Simulation summary

According to r²SCAN+rVV10, monoclinic Cs2MnI4 (P21/m, #11) has an atomic volume of 46.1 A^3/atom.

At the DFT-r2SCAN level, WCl4 (Fdd2) shows a formation enthalpy of -0.95 eV atom⁻¹. When WCl4 (C2/m) is measured, the formation enthalpy is -448 kJ/mol (298 K).

According to DFT-r2SCAN, Sc7Pb3 (I4/mmm) has an atomic volume of 24.1 A^3/atom.

At the DFT-PBE level, CsCl-type TiN (Pm-3m) shows a net magnetic moment μ of 0.00 μB per atom.

According to DFT-r2SCAN, Sr2ScSbO6 (P21/c) has a ρ_calc of 5.58 g/cc, an energy above the convex hull of competing phases of -106 meV per atom and an E_coh of 5.69 eV atom⁻¹. Measurements on Sr2ScSbO6 (tetragonal) find a density of 5.49 g/cm³.

At the DD-r²SCANH level, NaLi3(SO4)2 (P2) shows an offset of the lowest direct gap above the band gap computed with DD-r²SCANH of 0.12 eV.

At the DFT-r2SCAN level, LaPtSb (F-43m) shows a ρ_calc of 9.47 g/cc, an energy above the convex hull of competing phases of 43 meV per atom and an E_coh of 5.35 eV atom⁻¹.

At the DFT-r2SCAN level, monoclinic Li2CoInO4 (C2/m, #12) shows a ρ_calc of 5.53 g/cc, an energy above the convex hull of competing phases of 50 meV per atom and an E_coh of 4.51 eV atom⁻¹.